Compound; Theory; Work of separation [J/m²]; Shortest distance across [Å]; Interface dipole [eV]
Ge₃N₄ (101̄0) grown on CuGaSe₂ (101); r2SCAN+rVV10; 1.02; 1.88; -0.0240
AgBr (100) grown on ZrSiO₄ (110); r2SCAN+rVV10; 0.446; 2.34; -0.299